Computed values

formula, symmetry, functional, result
orthorhombic EuAuIn2, "Cmcm, orthorhombic", DFT-r2SCAN, mean Bader basin volume (Eu) 21.2 Å³; mean Bader basin volume (Au) 27.6 Å³; mean Bader basin volume (In) 24.6 Å³
tetragonal Ni6InSi, "P4/mmm, tetragonal", DFT-r2SCAN, mean Bader basin volume (Ni) 11.2 Å³; mean Bader basin volume (In) 14.0 Å³; mean Bader basin volume (Si) 10.8 Å³
Y2Cu3Ag, P4mm, DFT-r2SCAN, mean Bader basin volume (Y) 15.4 Å³; mean Bader basin volume (Cu) 19.0 Å³; mean Bader basin volume (Ag) 22.7 Å³
trigonal KGaUCl6, "P-31c, trigonal", r²SCAN+U, mean Bader basin volume (K) 22.8 Å³; mean Bader basin volume (Ga) 24.4 Å³; mean Bader basin volume (U) 19.1 Å³; mean Bader basin volume (Cl) 36.6 Å³
monoclinic Ba2CuZnCr2F14, "C2/c, monoclinic", r²SCAN+U, mean Bader basin volume (Ba) 22.8 Å³; mean Bader basin volume (Cu) 8.9 Å³; mean Bader basin volume (Zn) 9.2 Å³; mean Bader basin volume (Cr) 7.4 Å³; mean Bader basin volume (F) 12.9 Å³
orthorhombic MnSeO4, "Cmcm, orthorhombic", r²SCAN+U, mean Bader basin volume (Mn) 10.1 Å³; mean Bader basin volume (Se) 8.4 Å³; mean Bader basin volume (O) 15.2 Å³
monoclinic NaMgBO3, "C2/c, monoclinic", DFT-r2SCAN, mean Bader basin volume (Na) 7.9 Å³; mean Bader basin volume (Mg) 4.6 Å³; mean Bader basin volume (B) 1.6 Å³; mean Bader basin volume (O) 15.1 Å³
monoclinic GeSeS, "P21/c, monoclinic", r²SCAN+rVV10, mean Bader basin volume (Ge) 14.1 Å³; mean Bader basin volume (Se) 33.1 Å³; mean Bader basin volume (S) 30.0 Å³
orthorhombic BaAg2Cl6, "Immm, orthorhombic", r²SCAN+rVV10, mean Bader basin volume (Ag) 16.5 Å³; mean Bader basin volume (Ba) 25.9 Å³; mean Bader basin volume (Cl) 28.2 Å³
Zn2SiO4, R-3, DFT-r2SCAN, mean Bader basin volume (Zn) 10.6 Å³; mean Bader basin volume (Si) 2.8 Å³; mean Bader basin volume (O) 15.2 Å³
monoclinic CsSrVS4, "P21/m, monoclinic", r²SCAN+rVV10, mean Bader basin volume (Cs) 37.9 Å³; mean Bader basin volume (Sr) 18.9 Å³; mean Bader basin volume (V) 9.4 Å³; mean Bader basin volume (S) 33.2 Å³
orthorhombic NbV2Ga3, "Cmmm, orthorhombic", DFT-r2SCAN, mean Bader basin volume (Nb) 16.1 Å³; mean Bader basin volume (V) 11.9 Å³; mean Bader basin volume (Ga) 16.5 Å³
monoclinic Tl2PbHgCl4, "C2/m, monoclinic", r²SCAN+rVV10, mean Bader basin volume (Tl) 28.4 Å³; mean Bader basin volume (Pb) 23.9 Å³; mean Bader basin volume (Hg) 34.3 Å³; mean Bader basin volume (Cl) 30.3 Å³
tetragonal LaY2Cu, "P4mm, tetragonal", DFT-r2SCAN, mean Bader basin volume (La) 31.4 Å³; mean Bader basin volume (Y) 28.4 Å³; mean Bader basin volume (Cu) 27.1 Å³
rhombohedral RbSn2(AsO4)3, "R-3c, rhombohedral", DFT-r2SCAN, mean Bader basin volume (Rb) 26.6 Å³; mean Bader basin volume (Sn) 9.6 Å³; mean Bader basin volume (As) 7.7 Å³; mean Bader basin volume (O) 16.8 Å³
tetragonal Li2SrCoO4, "I-42m, tetragonal", r²SCAN+U, mean Bader basin volume (Li) 3.2 Å³; mean Bader basin volume (Sr) 16.2 Å³; mean Bader basin volume (Co) 8.5 Å³; mean Bader basin volume (O) 15.7 Å³
tetragonal Sr2AuGa7, "P4mm, tetragonal", DFT-r2SCAN, mean Bader basin volume (Sr) 19.1 Å³; mean Bader basin volume (Au) 27.8 Å³; mean Bader basin volume (Ga) 20.6 Å³
triclinic C14H8Cl5O3PS, "P-1, triclinic", r²SCAN+rVV10, mean Bader basin volume (C) 9.9 Å³; mean Bader basin volume (H) 6.6 Å³; mean Bader basin volume (P) 4.7 Å³; mean Bader basin volume (O) 14.3 Å³; mean Bader basin volume (S) 34.9 Å³; mean Bader basin volume (Cl) 29.9 Å³
tetragonal RhPt9Ga2, "P4/mmm, tetragonal", DFT-r2SCAN, mean Bader basin volume (Rh) 13.5 Å³; mean Bader basin volume (Pt) 16.2 Å³; mean Bader basin volume (Ga) 10.2 Å³
Tm5Co4Ge10, P4/mbm, DFT-r2SCAN, mean Bader basin volume (Tm) 15.1 Å³; mean Bader basin volume (Co) 14.0 Å³; mean Bader basin volume (Ge) 19.5 Å³
tetragonal TaCu2Zn, "P4mm, tetragonal", DFT-r2SCAN, mean Bader basin volume (Ta) 15.8 Å³; mean Bader basin volume (Cu) 12.6 Å³; mean Bader basin volume (Zn) 13.4 Å³
tetragonal Sr2FeSnO6, "P4/mmm, tetragonal", r²SCAN+U, mean Bader basin volume (Sr) 16.0 Å³; mean Bader basin volume (Fe) 6.8 Å³; mean Bader basin volume (Sn) 9.0 Å³; mean Bader basin volume (O) 12.8 Å³
Na2LiLaBr6, R3, r²SCAN+rVV10, mean Bader basin volume (Na) 9.6 Å³; mean Bader basin volume (Li) 4.1 Å³; mean Bader basin volume (La) 21.7 Å³; mean Bader basin volume (Br) 41.9 Å³
tetragonal Cu3Si, "I4/mmm, tetragonal", DFT-r2SCAN, mean Bader basin volume (Cu) 11.0 Å³; mean Bader basin volume (Si) 13.3 Å³